- Zr₂Pt₂AlBi [I4̄2d]: r²SCAN distance to the next valence band 0.00 eV
- SrCuTeF [P4/nmm]: r²SCAN distance to the next valence band 0.00 eV
- Cs2K2HgAs2 [R-3m]: r²SCAN+rVV10 distance to the next valence band 0.31 eV
- Ba₂Ca(VO)₂(PO₄)₄ [Pc]: r²SCAN distance to the next valence band 0.00 eV
- Rb₂CuTaS₄ [Fddd]: r²SCAN+rVV10 distance to the next valence band 0.00 eV
- Cs₂KLuCl₆ [Fm3̄m]: r²SCAN+rVV10 distance to the next valence band 0.00 eV
- Sm₄Si₂O₇S₃ [I4₁/amd]: r²SCAN distance to the next valence band 0.00 eV
- FrPdF₅ [Imma]: r²SCAN distance to the next valence band 0.04 eV